formula & space group & case & functional & remark & result \\
\hline
2H-NbS2 & #194 & substitutional P impurity at the S site, with 2.78% phosphorus & r2SCAN+D3(BJ) & - & lattice parameter a 3.352 Å; c 11.90 Å; average distance from the impurity site to the 3 nearest atoms 2.387 Å; relative change in volume per atom 0.789 % \\
Cd2Ge2PAs3 & #5 & - & rSCAN & - & electron effective mass 0.03 m₀ \\
FeZnPO5 & #2 & - & DFT (LDA) & - & largest atomic spin magnetic moment 3.905 μB \\
Ti2Hf3S4Se6 & - & sheet & rMS-RPBEl & - & valence band maximum below the vacuum level 5.7 eV \\
CaGe3 & - & (101) film, thickness of about 13 Å, with substitution of the outermost Ge by Ga & DFT (r2SCAN) & - & electronic density of states near the Fermi level (within about 0.2 eV) 0.325 states/eV per atom \\
Cd2HgZnS4 & Pmm2 & neutral Zn-on-Cd antisite, 32-atom cell & rVV10 & - & theoretical largest eigenvalue gap in the neighborhood of the Fermi level 0.539 eV; theoretical energy separation between the highest filled and lowest empty states 0.539 eV \\
MnCo4Pd & P2/m & - & DFT (r2SCAN) & - & longitudinal sound velocity vl (polycrystalline) 5.570 km/s; shear sound speed (polycrystalline) 2.935 km/s; Debye temperature (elastic) 424.7 K \\
Sn3GeS4Se4 & - & neutral S on the Se site (site 3 of 4) in a sheet, 36-atom supercell & vdW-DF-C09 & - & theoretical largest eigenvalue gap in the neighborhood of the Fermi level 0.661 eV; theoretical energy separation between the highest filled and lowest empty states 0.661 eV \\
Hf4BC3 & Pm-3m & O substituting for B, 1 in 4 & DFT (r2SCAN) & - & ΔE_sub -5.9 eV \\
Zn2HfSc & #123 & neutral Sc vacancy, 32-atom supercell, elemental reference states & PET-OMat-S (machine-learned potential) & - & E_form 2.2 eV \\
Cd8S3Se5 & #156 & neutral Cd vacancy (site 1 of 8), 48-atom supercell & hybrid DFT (HSE06) & doubtful: a hybrid seldom loses a moment, so this one has probably kept a false state from its start & theoretical largest eigenvalue gap in the neighborhood of the Fermi level 1.364 eV; theoretical energy separation between the highest filled and lowest empty states 0.000 eV; cell spin magnetic moment 0.010 μB; largest atomic spin magnetic moment 0.080 μB \\
In3Au6Sb2 & #14 & (010) facet, 11.3 Å thick film & DFT (PBEsol) & - & surface energy per unit area 0.6 J m⁻² \\
VTaGe & #62 & - & hybrid DFT (HSE06) & - & E_f -0.6 eV/atom \\
CoNbHfSi2 & #12 & (010) facet, 5.7 Å thick film & hybrid DFT (HSE06) & doubtful: it includes the strain energy of another functional's geometry & surface energy per unit area 2.7 J m⁻² \\
AlAg2Ti & - & (110) film, thickness ≈ 8 Å & DFT (PBEsol) & - & lattice parameter a 4.184 Å; length of lattice vector b 7.411 Å; mean nearest-neighbour distance 2.713 Å; thickness d from the bottommost to the topmost atom 6.485 Å \\
Ga5In3N8 & #8 & neutral Ga vacancy (site 3 of 3), 32-atom supercell, elemental reference states & WC & doubtful: it includes the strain energy of another functional's geometry & E_form 7.4 eV \\